Calculated properties

Compound, Space group, System, Method, Remark, Result
α-aluminium oxide, -, "O-site Cl (Cl_O), N↑ − N↓ equivalent to 1 μB at q = 0 and 0 μB at q = -1", r²SCAN, one charge is never the lowest (negative U); such values missed their lab check, "relaxation energy (charge 0, from the geometry of charge -1) 1.81 eV; Huang Rhys factor (charge 0, from the geometry of charge -1) 29; effective phonon energy (charge 0, along the 0/-1 configuration coordinate) 57 meV; effective phonon energy (charge -1, along the 0/-1 configuration coordinate) 63 meV; emission width at 0 K (hole capture at charge -1) 0.86 eV"
polar orthorhombic hafnium dioxide, Pca21, "O-site C (C_O), at the O site with 3 Hf neighbors (average distance 2.10 Å), spin moment 0 μB in the 0 charge state and 1 μB in the -1 charge state, with the -1 charge state in a metastable structure", HISS, a lower electronic state was found; such values missed their lab check, "relaxation energy (charge 0, from the geometry of charge -1) 1.31 eV; relaxation energy (charge -1, from the geometry of charge 0) 3.51 eV"
4H-SiC, P63mc, "C on Si's site next to interstitial F, on the hexagonal site of Si, net spin 0 μB at charge +1 and 1 μB at charge 0", r²SCAN, one charge is never the lowest (negative U); such values missed their lab check, "relaxation energy (charge +1, from the geometry of charge 0) 0.54 eV; Huang Rhys factor (charge +1, from the geometry of charge 0) 9.1; effective phonon energy (charge +1, along the +1/0 configuration coordinate) 54 meV; relaxation energy (charge 0, from the geometry of charge +1) 0.57 eV; Huang Rhys factor (charge 0, from the geometry of charge +1) 8.4; effective phonon energy (charge 0, along the +1/0 configuration coordinate) 63 meV"
aluminium nitride, -, "Al-site Co (Co_Al), N↑ − N↓ equivalent to 3 μB at q = -1 and 2 μB at q = -2", HISS, such values missed their lab check, "relaxation energy (charge -1, from the geometry of charge -2) 0.73 eV; Huang Rhys factor (charge -1, from the geometry of charge -2) 9.2; effective phonon energy (charge -1, along the -1/-2 configuration coordinate) 72 meV; relaxation energy (charge -2, from the geometry of charge -1) 0.68 eV; Huang Rhys factor (charge -2, from the geometry of charge -1) 9.1; effective phonon energy (charge -2, along the -1/-2 configuration coordinate) 65 meV"